Calculated properties

Q: What does r2SCAN give for an interstitial Be atom neighboring As substituting for N in hexagonal gallium nitride (charge +2, Cs symmetry, local vibrational mode: the 6th highest of 7, in a phonon gap)?
A: The fraction of the mode's kinetic energy on an N atom 1.71 Å from the defect's Be (largest fraction among 3 such atoms) is 0.32, the fractional contribution of the defect's beryllium atom to the kinetic energy of the mode is 0.30, the kinetic energy distribution (KED) fraction for the 2nd most contributing of 3 N atoms located 1.71 Å from the defect Be is 0.07, the kinetic energy distribution (KED) fraction for one gallium atom 2.32 Å from the defect's beryllium is 0.07, the kinetic energy distribution (KED) fraction for one gallium atom 2.31 Å from the defect's beryllium is 0.07 and the fraction of the mode's kinetic energy on an N atom 1.71 Å from the defect's Be (3rd largest fraction among 3 such atoms) is 0.06.